First-principles data

Within r²SCAN+rVV10, tetragonal Th5GeSb4 [#87] is found to have a real part of the dielectric constant at a wavelength of 633 nm of 8.8 and an imaginary dielectric function ε2(633 nm) of 6.6. tetragonal ZnGa8Al2 [#123] was studied in DFT-r2SCAN, where its real part of the dielectric constant at a wavelength of 633 nm equals -58 and its imaginary dielectric function ε2(633 nm) equals 19.